DFT results

Q: What does r²SCAN's bands fitted to HSE06's (with spin-orbit coupling) give for MgSb₄Te₇ [P3̄m1, trigonal]?
A: The band gap used in the calculation (HSE06 with spin-orbit coupling) is 0.12 eV.

Q: What does r²SCAN's bands fitted to HSE06's (with spin-orbit coupling) give for Ga2SiTe [I-42d]?
A: The band gap used in the calculation (HSE06 with spin-orbit coupling) is 1.24 eV.

Q: What does r²SCAN's bands fitted to HSE06's (with spin-orbit coupling) give for CdBeSe₂ [I4̄2d, tetragonal]?
A: The band gap used in the calculation (HSE06 with spin-orbit coupling) is 2.65 eV.

Q: What does r²SCAN's bands fitted to HSE06's (with spin-orbit coupling) give for Cu₂CdSiSe₂S₂ [Pmn2₁, orthorhombic] (temperature: 600, bands: hse06, carriers: holes, doping: 19)?
A: The band gap used in the calculation (HSE06 with spin-orbit coupling) is 1.82 eV.